melilite-type Ba2MgGe2O7, chlorine at the oxygen position (next to 1 Ge), substitution level 1/14
functional: DFT-HSE06
calculated maximum gap around the Fermi energy: 3.224 eV
calculated energy gap between occupied and unoccupied states: 1.254 eV
total spin moment ms of the cell: 1 μB
maximum atom-resolved spin moment: 0.141 μB

NaLi2AcP2 (space group P-3m1)
functional: M05
calculated maximum gap around the Fermi energy: 2.355 eV
calculated energy gap between occupied and unoccupied states: 2.355 eV

BeCdSe2 (space group Pmn21), boron at the beryllium position, substitution level 1/8
functional: DFT-r2SCAN
calculated maximum gap around the Fermi energy: 1.583 eV
calculated energy gap between occupied and unoccupied states: 0.000 eV

NaPSe3 (space group P-1)
functional: DD-PBE0
calculated maximum gap around the Fermi energy: 1.781 eV
calculated energy gap between occupied and unoccupied states: 1.781 eV